1. Sb$_{2}$O$_{5}$ [#15]: AFQMC on cohesion (against r2SCAN) ΔE$_{coh}$ (AFQMC − DFT) -0.04 eV atom⁻¹
2. SiB$_{2}$O$_{5}$ [#5]: AFQMC on cohesion (against r2SCAN) ΔE$_{coh}$ (AFQMC − DFT) -0.07 eV atom⁻¹
3. CdAlBO4 [I-4]: AFQMC on cohesion (against r2SCAN) ΔE$_{coh}$ (AFQMC − DFT) -0.02 eV atom⁻¹
4. PbZnF$_{6}$ [#148]: AFQMC on cohesion (against r2SCAN) ΔE$_{coh}$ (AFQMC − DFT) 0.03 eV atom⁻¹